First-principles data

r2SCAN on HSE06 geometries run on hexagonal lanthanum(III) oxide, lanthanum-site scandium (Sc_La), charge +1, spin 1/2, about Cs symmetry, nucleus: La with 7 O at 2.30 to 2.74 Å, 2.74 Å from the atom with the most spin finished: ∫(ρ↑ − ρ↓) dV over the atom's Voronoi cell = 0.007 electrons
r2SCAN on HSE06 geometries run on monoclinic hafnium dioxide, hafnium-site tungsten paired with an oxygen vacancy (W_Hf–V_O), charge -2, spin 1, on the O site with 3 Hf at a mean 2.08 Å, about C1 symmetry, nucleus: W with 4 O at 2.06 to 2.18 Å and 2 Hf at 2.75 to 2.77 Å, part of the defect and with the most spin (remark: the ground state is unsure) finished: ∫(ρ↑ − ρ↓) dV over the atom's Voronoi cell = 1.257 electrons
r2SCAN on HSE06 geometries run on 4H-carborundum, silicon-site gallium paired with silicon-site scandium (Ga_Si–Sc_Si), 4H polytype, charge -1, spin 1/2, on the hexagonal site of Si and the quasi-cubic site of Si, about Cs symmetry, nucleus: Si with 4 C at 1.83 to 1.88 Å, 1.83 Å from the atom with the most spin, mean of 2 alike finished: ∫(ρ↑ − ρ↓) dV over the atom's Voronoi cell = 0.000 electrons
DD-PBE0 on HSE06 geometries run on alpha-quartz silicon(IV) oxide, silicon-site hafnium paired with oxygen-site nitrogen (Hf_Si–N_O), charge +2, spin 1/2, about C1 symmetry, nucleus: Si with 4 O at 1.58 to 1.74 Å, 2.74 Å from the atom with the most spin finished: ∫(ρ↑ − ρ↓) dV over the atom's Voronoi cell = 0.002 electrons
r2SCAN on HSE06 geometries run on anatase (titanium(IV) oxide), titanium-site vanadium, charge -1, spin 1, about C2v symmetry, nucleus: V with 6 O at 1.93 to 2.07 Å, part of the defect and with the most spin finished: ∫(ρ↑ − ρ↓) dV over the atom's Voronoi cell = 1.660 electrons
r2SCAN on HSE06 geometries run on GaN (gallium mononitride), gallium-site lead (Pb_Ga), charge 0, spin 1/2, about C3v symmetry, nucleus: Pb with 4 N at 2.23 to 2.25 Å, part of the defect, 2.25 Å from the atom with the most spin finished: ∫(ρ↑ − ρ↓) dV over the atom's Voronoi cell = 0.184 electrons
HSE06 run on Si (elemental silicon), germanium substitutional paired with copper in an interstitial position (Ge_Si–Cuᵢ), charge 0, spin 1/2, about C2v symmetry, nucleus: Si with 4 Si at 2.35 to 2.39 Å and 1 Cu at 2.42 Å, 2.42 Å from the atom with the most spin, mean of 2 alike (remark: probably depends on the cell's size) finished: ∫(ρ↑ − ρ↓) dV over the atom's Voronoi cell = 0.017 electrons, integrated s spin density inside the atomic PAW sphere = 0.003 electrons, p contribution to the site's PAW-sphere spin magnetisation = -0.001 electrons, d-orbital spin population in the atom's PAW sphere = 0.004 electrons
HSE06 run on rutile tin(IV) oxide, tin-site zinc paired with hydrogen in an interstitial position (Zn_Sn–Hᵢ), charge 0, spin 1/2, about C1 symmetry, nucleus: Sn with 6 O at 2.01 to 2.15 Å, 2.15 Å from the atom with the most spin finished: ∫(ρ↑ − ρ↓) dV over the atom's Voronoi cell = -0.006 electrons, integrated s spin density inside the atomic PAW sphere = -0.004 electrons, p contribution to the site's PAW-sphere spin magnetisation = -0.007 electrons, d-orbital spin population in the atom's PAW sphere = -0.002 electrons, f-orbital spin population in the atom's PAW sphere = 0.001 electrons
DD-PBE0 on HSE06 geometries run on ordered Hf₀.₅Zr₀.₅O₂ (Pc), hafnium-site magnesium paired with hafnium-site titanium (Mg_Hf–Ti_Hf), polar orthorhombic phase, Hf and Zr in alternate (001) planes, charge -1, spin 1/2, about C1 symmetry, nucleus: Hf with 7 O at 2.02 to 2.28 Å, 2.28 Å from the atom with the most spin (remark: this charge is never the stable one) finished: ∫(ρ↑ − ρ↓) dV over the atom's Voronoi cell = -0.011 electrons
r2SCAN on HSE06 geometries run on diamond (carbon), sulfur substitutional (S_C), charge +1, spin 1/2, about C3v symmetry, nucleus: C with 4 C at 1.54 to 1.56 Å, 2.94 Å from the atom with the most spin, mean of 3 alike finished: ∫(ρ↑ − ρ↓) dV over the atom's Voronoi cell = 0.008 electrons
PBEsol on HSE06 geometries run on AlN (aluminium nitride), aluminum-site tantalum (Ta_Al), charge +1, spin 1/2, about Cs symmetry, nucleus: Al with 4 N at 1.87 to 1.91 Å, 3.03 Å from the atom with the most spin finished: ∫(ρ↑ − ρ↓) dV over the atom's Voronoi cell = 0.013 electrons
HSE06 run on zinc-blende GaP (F-43m), N on P's site next to a vacancy of P, charge 0, spin 1/2, about C1 symmetry, nucleus: Ga with 1 N at 2.06 Å and 2 P at 2.44 to 2.45 Å, with the most spin (remark: this charge is never the stable one) finished: ∫(ρ↑ − ρ↓) dV over the atom's Voronoi cell = 0.410 electrons, integrated s spin density inside the atomic PAW sphere = 0.147 electrons, p contribution to the site's PAW-sphere spin magnetisation = 0.158 electrons, d-orbital spin population in the atom's PAW sphere = 0.006 electrons
HSE06 run on HfSiO₄ (hafnium(IV) silicate) (I4₁/amd), hafnium-site scandium (Sc_Hf), charge +1, spin 1, about C1 symmetry, nucleus: Hf with 8 O at 2.06 to 2.28 Å, 4.07 Å from the atom with the most spin (remark: a lower, rearranged state exists) finished: ∫(ρ↑ − ρ↓) dV over the atom's Voronoi cell = -0.013 electrons, integrated s spin density inside the atomic PAW sphere = -0.001 electrons, p contribution to the site's PAW-sphere spin magnetisation = -0.001 electrons, d-orbital spin population in the atom's PAW sphere = -0.012 electrons
PBEsol on HSE06 geometries run on m-zirconium oxide, zirconium-site calcium paired with oxygen-site chlorine (Ca_Zr–Cl_O), charge -2, spin 1/2, on the O site with 3 Zr at a mean 2.09 Å, about C1 symmetry, nucleus: Zr with 7 O at 2.06 to 2.29 Å, 5.56 Å from the atom with the most spin finished: ∫(ρ↑ − ρ↓) dV over the atom's Voronoi cell = 0.009 electrons
DD-PBE0 on HSE06 geometries run on cubic yttrium(III) oxide, oxygen-site nitrogen paired with an yttrium vacancy (N_O–V_Y), charge 0, spin 1, on the Y site with 6 O at a mean 2.28 Å, about C1 symmetry, nucleus: Y with 6 O at 2.18 to 2.63 Å, 3.42 Å from the atom with the most spin, mean of 2 alike finished: ∫(ρ↑ − ρ↓) dV over the atom's Voronoi cell = 0.008 electrons
DD-PBE0 on HSE06 geometries run on GaAs (gallium monoarsenide), antisite arsenic on the gallium sublattice paired with a gallium vacancy (As_Ga–V_Ga), charge -2, spin 1/2, about Cs symmetry, nucleus: Ga with 4 As at 2.45 to 2.46 Å, 10.23 Å from the atom with the most spin, mean of 2 alike finished: ∫(ρ↑ − ρ↓) dV over the atom's Voronoi cell = 0.008 electrons
HSE06 run on zinc blende Si₀.₅Ge₀.₅, silicon-site nickel (Ni_Si), an ordered alloy, charge -1, spin 1/2, about Cs symmetry, nucleus: Ge with 4 Si at 2.40 Å, 6.1 Å from the atom with the most spin, mean of 2 alike (remark: not the lowest state that a search found; not HSE06's ground state) finished: ∫(ρ↑ − ρ↓) dV over the atom's Voronoi cell = 0.015 electrons, integrated s spin density inside the atomic PAW sphere = 0.002 electrons, p contribution to the site's PAW-sphere spin magnetisation = 0.007 electrons, d-orbital spin population in the atom's PAW sphere = 0.001 electrons